Computed values

## Al2Pt (Fm-3m), B bound to the Al vacancy, B coordinated by 3 Pt and 3 Al
r²SCAN results
B LVM energy (lowest of 3 modes, fixed host): 33 meV
B LVM energy (middle of 3 modes, fixed host): 46 meV
energy of the highest of the three local vibrational modes of B in a frozen host lattice: 46 meV